optB86b-vdW run on rhombohedral-stacked WS2 bilayer in the AbA BcB configuration, layers pressed together at 4 GPa, registry given from bottom to top, anions as capital letters (remark: not checked against measurements; sensitive to the choice of valence shells) finished: interlayer distance between facing atomic planes = 2.736 Å
rev-vdW-DF2 run on a bilayer of α-In2Se3 (fourfold side up) on α-In2Se3 (fourfold side down) in AbBcA BaCcB stacking, sites lettered from the bottom, anions in capitals (remark: not checked against measurements; a layer's own planes slip at some shifts, so it may keep its form only by symmetry; sensitive to the choice of valence shells) finished: interlayer distance between facing atomic planes = 2.927 Å